When wurtzite GaN co-doped with Mg (16.7% of cation sites) and Ti (16.7% of cation sites) ((0001) epitaxial film, -2% biaxial strain, alloy modeled by one Ga$_{32}$Mg$_8$Ti$_8$N$_{48}$ SQS) is calculated with r2SCAN+rVV10, the crystal density is 5.287 g/cm^3, the effective polar optical phonon frequency in the plane normal to c is 567 cm⁻¹ and the effective polar phonon frequency along c is 529 cm⁻¹.